Simulation summary

* 4H-silicon carbide, nearest-neighbor $\mathrm{Mg_{Si}}$–$\mathrm{Mg_{Si}}$ pair, on the hexagonal site of Si and the quasi-cubic site of Si, net spin 3 μB at charge -1 and 2 μB at charge -2, in a metastable form at charge -2: r2SCAN (remark: the spin is unsure; the pair isn't bound at some charges; such values missed their lab check) emission linewidth at 0 K for electron capture by the -1 charge state 0.32 eV, luminescence band width at 0 K for capture of a hole by the defect with charge -2 0.26 eV